## rock-salt TaC [Fm-3m]
DFT (r2SCAN) results
density: 14.43 g/cm³
E_coh: 8.47 eV atom⁻¹
total DOS at the Fermi energy: 0.299 per eV per atom
observed: density 14.5 g/cm³ (NaCl type, X-ray density), cohesive energy 391 kcal/mol

## Mg3CdS4 [Cmmm]
r2SCAN+rVV10 results
ΔE_f: -1.44 eV atom⁻¹